Computed values

Formula & Symmetry & System & Method & Remark & Result \\
\hline
NbWS$_3$Se & P3m1 & neutral sulfur vacancy (V$_{S}$) (site 1 of 6), 48 atoms per supercell & rVV10 & - & density of states within about 0.4 eV of the Fermi energy 0.428 states/eV per atom \\
half-Heusler YbPtBi & - & - & r²SCAN & - & density of states within about 0.4 eV of the Fermi energy 5.645 states/eV per atom \\
Zr$_5$AlSn$_3$ & P6$_3$/mcm & lead-for-aluminum substitution (Pb$_{Al}$), substituted fraction x = 1/4 & SG4 & - & substitution energy E$_{sub}$ 0.75 eV \\
Sr$_2$AsCl & R$\bar{3}$m & - & LDA & - & m$_e$* 0.40 m0 \\
CaY$_2$Al$_9$ & R$\bar{3}$m & - & vdW-DF3-opt1 & - & density of states within about 0.4 eV of the Fermi energy 0.459 states/eV per atom \\
Au$_5$In & P2/m & neutral gold vacancy (V$_{Au}$) (site 2 of 3), 36 atoms per supercell & LDA & - & density of states within about 0.4 eV of the Fermi energy 0.307 states/eV per atom \\
Hf5Ru6Sn & Immm & - & r²SCAN & - & formation energy per atom -0.80 eV atom⁻¹ \\
TaSi$_3$C$_4$ & P3m1 & nitrogen-for-carbon substitution (N$_{C}$) (site 3 of 4), substituted fraction x = 1/16 & optB88-vdW & doubtful: the average over energy may be far from the value at the Fermi level itself, and can even change the other way & density of states within about 0.4 eV of the Fermi energy 0.328 states/eV per atom \\
Mg$_3$Ir$_2$PtIn$_3$ & P$\bar{6}$2m & neutral magnesium vacancy (V$_{Mg}$), relative to the pure elements, supercell of 27 atoms & r²SCAN & - & E$_{form}$ 1.58 eV \\
(11$\bar{2}$0)-oriented NaBeP surface & P$\bar{6}$m2 & film thickness 9.1 Å & PBEsol & - & CBM depth below vacuum 3.47 eV \\
Pt$_4$GeSi & P4/mmm & tin-for-germanium substitution (Sn$_{Ge}$), substituted fraction x = 1/4 & HSE06 & - & density of states within about 0.4 eV of the Fermi energy 0.224 states/eV per atom \\
(100)-oriented Sc$_2$ZrAl$_5$ surface & I4/mmm & film thickness 4.1 Å & mBEEF & - & density of states within about 0.2 eV of the Fermi energy 0.693 states/eV per atom \\